With DFT-PBEsol, we obtain for wurtzite aluminum nitride ((0001) in-plane biaxial strain of -1.2%) a lowest zone-centre optic mode frequency (negative when imaginary) of 228.2 cm-1, an orientation-averaged phonon thermal conductivity at 300 K of 336.2 W m⁻¹ K⁻¹, a basal-plane (⊥ c) lattice thermal conductivity at T = 300 K of 348.5 W m⁻¹ K⁻¹, a c-axis phonon thermal conductivity κ_ph at T = 300 K of 311.8 W m⁻¹ K⁻¹ and an isotropic average of the lattice thermal conductivity tensor at 300 K in the absence of isotopic disorder of 336.7 W m⁻¹ K⁻¹. As measured, unstrained AlN (P63mc) has a thermal conductivity of 285 W/(m K) (300 K) and a thermal conductivity of 180 W/(m K) (substrate ceramic).

Calculations on rock salt magnesium selenide with GW (G0W0@PBEsol) yield a calculated minimum direct band gap of 3.856 eV. As measured, MgSe (zincblende, F-43m) has a band gap of 4.0 eV.

With EAM (force field), we obtain for W3Ta [P4/mmm] an average volume per atom of 16.3 Å^3/atom.

Calculations on AlCu2Ru [P-3m1] (in the AgCu2Al lattice) with DFT-PBEsol yield a density of states N(E) averaged over approximately E_F ± 0.2 eV of 0.900 states/eV per atom, a direction-averaged Drude plasma frequency of 5.314 eV, an in-plane Drude plasma frequency of 5.677 eV, a free-carrier plasma energy in the c direction of 4.503 eV, a ρ × λ (directional average) of 8.088 10⁻¹⁶ Ω m² and a bulk resistivity × MFP, basal plane of 7.224 10⁻¹⁶ Ω m².